Formula  Symmetry  Case  Method  ΔE_sub [eV]
C3Nb2V2  R3m, no. 160  Mn-for-Nb substitution (Mn_{Nb}) (6-fold site), sublattice concentration 1/8  PBEsol  2.04
AlGaLa  P6_3/mmc, no. 194  Ge-for-Ga substitution (Ge_{Ga}), sublattice concentration 1/8  PET-OMAD-S (machine-learned potential)  -0.64